Compound & Case & Method & Mean bond length from Ce to the ligand's alcohol OH [Å] & Mean bond length from Ce to the ligand's amine N [Å] & Mean bond length from Ce to water [Å] & Number of hydrogen bonds donated to the outer waters & Number of hydrogen bonds accepted from the outer waters \\
\hline
Ce(C$_6$H$_{15}$NO$_3$)(H$_2$O)$_5$³⁺ (aq) & capped square antiprismatic, doublet, ligand bound by 3 alcohol OH and 1 amine N, protonated at coordinated alcohol O ×3; ligand, in any protonation state: triethanolamine & B3LYP-D4/C-PCM with 12 explicit outer waters & 2.573 & 2.874 & 2.604 & 13 & 4 \\